Formula & Symmetry & Method & Conduction-band effective mass [mₑ] \\
\hline
Bi$_{2}$H$_{2}$ClI$_{3}$ & P3m1, trigonal & r2SCAN+D3(BJ) & 0.38 \\
BaCdW2O8 & I-4m2 & r2SCAN+rVV10 & 0.98 \\